With DFT-HSE06, we obtain for Ca2Li2SeTeF2 in P4mm a theoretical direct gap Eg,dir of 3.128 eV, a hole effective mass mh* harmonically averaged over directions of 0.578 m₀, a Voigt–Reuss–Hill shear modulus of 28.01 GPa, an E_Hill of 70.65 GPa, an elastic stiffness c11 of 103.7 GPa and an elastic stiffness c12 of 19.09 GPa.
With rMS-RPBEl, we obtain for Cs₂YbCl₄ in I4/mmm (remark: 4f levels left out) a theoretical direct gap Eg,dir of 5.927 eV.
Calculations on ZrSiC₂ in Cm with DFT-HSE06 yield a theoretical direct gap Eg,dir of 1.087 eV.
With optB86b-vdW, we obtain for FrLuTe₂ in P6₃/mmc a theoretical direct gap Eg,dir of 1.469 eV.
With DFT-PBEsol, we obtain for Sr₂OIBr in Ima2 ((100) in-plane biaxial strain of -1.5%) a theoretical direct gap Eg,dir of 3.559 eV.
Calculations on SnGeSSe in R3m (at 1.5 GPa) with SCAN yield a theoretical direct gap Eg,dir of 0.350 eV.
Calculations on Pb₂Sb₂O₄BrCl in Amm2 (uniaxial [001] strain of -0.8%) with LAK yield a theoretical direct gap Eg,dir of 2.467 eV.
With DFT-PBEsol, we obtain for Al₅P₂As₂Sb in I4̄m2 a theoretical direct gap Eg,dir of 1.041 eV.
With HISS, we obtain for In₄BNP₄ in R3m (at the lattice parameters of Ga₄BNP₄) (remark: doubtful) a theoretical direct gap Eg,dir of 0.537 eV.
With DFT-PBEsol, we obtain for BeAg₂GeS₄ in I4̄2m a theoretical direct gap Eg,dir of 0.632 eV.
Calculations on Li2Ba2SbBi in P-6m2 with DFT-HSE06 yield a theoretical direct gap Eg,dir of 1.317 eV.
With DFT-HSE06, we obtain for Ag₂CdSnS₂Se₂ in Fmm2 a theoretical direct gap Eg,dir of 0.971 eV.
Calculations on LaMgAsO in P4/nmm with DFT-HSE06 yield a theoretical direct gap Eg,dir of 1.949 eV.
With DFT-HSE06, we obtain for ordered Ge₀.₂Si₀.₈ in C2/m a theoretical direct gap Eg,dir of 1.471 eV.
With DFT-HSE06, we obtain for CsGaGeBrCl₅ in P1 (at the lattice parameters of RbGaGeBrCl₅) a theoretical direct gap Eg,dir of 4.192 eV.
Calculations on Ga₃NP₂ in I4̄m2 (uniaxial [001] strain of -3%) with revPBE0 yield a theoretical direct gap Eg,dir of 2.005 eV.